formula, space group, theory, ΔE_hull [meV/atom], ρ_calc [g/cm^3]
cubic Rb2NiMnBr6, "Fm-3m, no. 225", r²SCAN+U+rVV10, 36, 4.47